r2SCAN meta-GGA run on HfW3C4 in P-1, Zr substituting for W (site 2 of 2), 1 in 12 (remark: doubtful: the cells may differ in a second way, such as a distortion that only some of them made, so their differences needn't come from the stated change) finished: density of states N(E) averaged over approximately EF ± 0.4 eV = 0.277 states/eV per atom
MS-PBEl run on Ag3Al5 in P2/m finished: density of states N(E) averaged over approximately EF ± 0.4 eV = 0.302 states/eV per atom
HSEsol+SOC run on Ti8GaC4 in C2/m, Ti-site Sc (ScTi) (site 2 of 2), site fraction 1/16 finished: density of states N(E) averaged over approximately EF ± 0.4 eV = 0.402 states/eV per atom
WC run on Rh3Si in I4/mcm, Si-site In (InSi), site fraction 1/8 finished: density of states N(E) averaged over approximately EF ± 0.4 eV = 0.909 states/eV per atom